r2SCAN+rVV10 run on MgCu2 (110) [Fd-3m]/Sr2NI (0001) [R-3m] junction finished: shortest distance across = 2.65 Å, interface dipole = 0.17 eV
r2SCAN+rVV10 run on Sr2Sn (100) [Pnma]/Cs2SnCl6 (100) [Fm-3m] junction finished: work of separation = 0.35 J/m², shortest distance across = 2.76 Å, interface dipole = -1.44 eV
r2SCAN+rVV10 run on YSi2 (103) [I41/amd]/AlNbO4 (001) [C2/m] junction finished: shortest distance across = 1.92 Å, interface dipole = 0.65 eV
r²SCAN run on Mo5Si3 contact to Si (111), with Pt segregated at the interface finished: interface energy = 0.86 J/m²